| Formula | Space group | Case | Theory | Result |
|---|---|---|---|---|
| MnTe | Cmcm | S substituting for Te, 1 in 16 | GGA-PBEsol | near-Fermi-level density of states (DOS, window half-width ≈ 0.4 eV) 0.662 states/eV per atom; net spin magnetic moment per cell 0.000 μ_B; maximum spin magnetic moment on a single atom 3.679 μ_B |
| Sn₄Se₃STe₄ | - | two-dimensional structure | GGA-PBE | near-Fermi-level density of states (DOS, window half-width ≈ 0.4 eV) 0.275 states/eV per atom; mixing energy relative to isostructural SnSeTe and SnSTe sheets 1.786 meV atom⁻¹ |